Computed values

crystal & space group & method & remark & result \\
\hline
Mn$_3$HfB$_2$ & P6/mmm & DFT (r2SCAN) & - & enthalpy of formation -0.38 eV per atom \\
TaCu$_2$Sr$_3$O$_9$ & P-3m1 & DFT (r2SCAN) & - & density of states at the Fermi level 0.36 per eV per atom \\
Cu$_2$Fe$_5$P$_6$O$_{24}$ & P-1 & r2SCAN+U & - & C24 13.4 GPa; C25 -9.5 GPa; C26 0.8 GPa; C34 -4.0 GPa; C35 -10.1 GPa; C36 3.0 GPa \\
Ir$_3$RhBa$_2$Sb$_4$ & P-4m2 & DFT (r2SCAN) & - & density of states at the Fermi level 0.48 per eV per atom \\
HfTi2Pt4Sb4 & I-42m & DFT (r2SCAN) & - & bulk modulus divided by modulus of rigidity 2.58; longitudinal sound velocity 4.33 km/s; shear wave velocity 2.19 km/s; mean acoustic wave velocity 2.45 km/s; characteristic Debye temperature Θ 261 K; κ$_{min}$ 0.62 W/m-K \\
vanadium fluorophosphate (V(PO$_4$)F) & P-1 & r2SCAN+U & - & Curie temp. 12 K; mean-field estimate of the ordering temperature 17 K; paramagnetic Curie temperature θ$_p$ 17 K; magnon energy bandwidth 15 meV; spin-wave stiffness constant D 28 meV Å²; exchange stiffness 0.13 pJ/m \\
KAg2HfCl8 & P-1 & r2SCAN+rVV10 & - & density of states at the Fermi level with spin-orbit coupling 0.14 per eV per atom \\
Sn$_4$Ti$_3$Zr$_2$ & P2$_1$/c & DFT (r2SCAN) & - & Zr 4d partial density of states at the Fermi level per eV per Zr atom 0.82; Ti 3d partial density of states at the Fermi level per eV per Ti atom 1.30; Sn 5s partial density of states at the Fermi level per eV per Sn atom 0.008; Sn 5p partial density of states at the Fermi level per eV per Sn atom 0.10 \\
HgNaCsTe$_2$ & I-4m2 & r2SCAN+rVV10 & - & electron density-of-states effective mass 0.15 m_0; effective conduction band density of states (300 K) 1.4e+18 per cm³; energy separation to the next conduction band 2.17 eV; hole mass 0.46 m_0; density-of-states mass m$_d$* for holes 0.85 m_0; effective density of states in the valence band at 300 K 1.9e+19 per cm³ \\
Bi$_2$Pd$_8$Mn & Immm & DFT (r2SCAN) & - & occupation n_6p per Bi atom 3.1; barycentre of the filled part of the Bi 6p band referenced to the Fermi energy -4.00 eV \\
AgC5O3NH4S & C2 & r2SCAN+rVV10 & - & compression modulus 31 GPa \\
PdNiCsF$_6$ & C2 & r2SCAN+U & - & magnitude of the Ni quadrupole coupling constant 9.47 MHz; maximum nickel nuclear quadrupole resonance (NQR) frequency 4.74 MHz \\
In$_3$AgPtIrY$_3$ & P-6 & DFT (r2SCAN) & metallic, and in good metals electrons carry most of the heat & bulk modulus divided by modulus of rigidity 2.44; longitudinal sound velocity 4.06 km/s; shear wave velocity 2.09 km/s; mean acoustic wave velocity 2.34 km/s; characteristic Debye temperature Θ 249 K; κ$_{min}$ 0.59 W/m-K \\
SnGaAu$_5$ & P4/mmm & DFT (r2SCAN) & - & Au 5d partial density of states at the Fermi level per eV per Au atom 0.10; Ga 4s partial density of states at the Fermi level per eV per Ga atom 0.099; Ga 4p partial density of states at the Fermi level per eV per Ga atom 0.42; Sn 5s partial density of states at the Fermi level per eV per Sn atom 0.12; Sn 5p partial density of states at the Fermi level per eV per Sn atom 0.46 \\
HfPt6Zn & P4/mmm & DFT (r2SCAN) & - & mean Hf Bader volume 11.1 Å3; mean Pt Bader volume 17.0 Å3; mean Zn Bader volume 10.1 Å3 \\
ReCoSr$_2$O$_6$ & P2$_1$/c & r2SCAN+U & - & C44 65.6 GPa; C55 78.8 GPa; C66 47.4 GPa; C15 -3.2 GPa; C25 -0.5 GPa; C35 1.5 GPa \\